According to RPBE//r²SCAN+rVV10, the reaction SiH3(NiPr2) → SiH3* + NiPr2* (dissociative adsorption) on bare Ru(0001) (1.01 nm² cell) (remark: not checked against measurements; other bonds change too) has an energy of the product relative to the separated reactants of -0.53 eV.

At the RPBE//r²SCAN+rVV10 level, the reaction N-H* + MoO2Cl2 → N-MoO2Cl* + HCl on TiN(111), with a full layer of NH in the places of the next N (0.93 nm² cell) (remark: not checked against measurements) shows a reaction energy from the separated reactants to the adsorbed products of 0.08 eV, a ΔEr for non-interacting reactants going to non-interacting products of -0.10 eV and a byproduct desorption energy, E_des of -0.18 eV.

At the r²SCAN+rVV10//rev-vdW-DF2 level, Nb(CH3)3Cl2(a) → Nb(CH3)3Cl(a) + Cl(a) on the Si-terminated (10-12) face of NbSi2 (remark: this method puts whole depositions too far uphill) shows a surface reaction energy ΔE, each adsorbate in its own cell of -0.80 eV.

At the r²SCAN+rVV10 level, the reaction [C4H7O2]* + MoCl5 → Cl* + [C4H7O2]MoCl4* at a full inhibitor layer of butanoic acid (bound by nPrCOOH + OH* → C4H7O2* + H2O; 4.5 per nm²), less one molecule per cell, on OH-terminated amorphous Al2O3 (7.2 OH nm⁻²) (in-plane cell area 1.11 nm²) (remark: not checked against measurements; one patch of a glass that a learned potential made; the reference layer relaxed to a lower form; the slab has a lower form) shows a reaction energy from the separated reactants to the adsorbed products of -0.02 eV.

At the HSE06-D3(BJ)//r²SCAN+rVV10 level, the reaction BH3(g) → BH2* + H* (dissociative adsorption) at two neighbouring top atoms (bare Si and bare Si) on otherwise H-covered (0001) surface of 4H-SiC (in-plane supercell area 0.98 nm²) (remark: not checked against measurements; its electronic state is in doubt) shows an energy of the product relative to the separated reactants of -3.09 eV.

According to r²SCAN+rVV10//rev-vdW-DF2, *CH3CH2C(O)CCHC → *CH3CHC(O)CCHC + *H over Mo(110) (remark: not checked against measurements) has a surface reaction energy ΔE, each adsorbate in its own cell of -0.23 eV.

According to rev-vdW-DF2, the reaction SiH2OH* → SiHOH* + H* on Si-terminated tetragonal WSi2(112) (remark: not checked against measurements) has a surface reaction energy ΔE, each adsorbate in its own cell of -0.28 eV.

At the r²SCAN+rVV10//rev-vdW-DF2 level, the elementary step MoO(NH)Cl2* → MoO(HCl)NCl* on β-Mo2N(001) with Mo/N termination (remark: this method puts whole depositions too far uphill; a bond is so stretched that an adsorbate may be little more than its pieces) shows a surface reaction energy ΔE, each adsorbate in its own cell of 2.23 eV.